In₂MnV (P4/mbm); r²SCAN; formation enthalpy -0.02 eV per atom
CoMnNaRbSe₃ (C2/c); r²SCAN; formation enthalpy -0.94 eV per atom
Be₄CuO₅ (Imma); r2SCAN+U; formation enthalpy -2.56 eV per atom
BaN₂Ti (P4/nmm); r²SCAN; formation enthalpy -1.52 eV per atom
Cu₂O₅Ti (C2/m); r²SCAN; formation enthalpy -1.51 eV per atom
MgNbO₃ (R3c); r²SCAN; formation enthalpy -2.79 eV per atom
Ga₂O₆SiZn (Aem2); r²SCAN; formation enthalpy -2.25 eV per atom
Pt3Ge7Ru4O21 (Cmc21), no spin; r²SCAN; formation enthalpy -1.23 eV per atom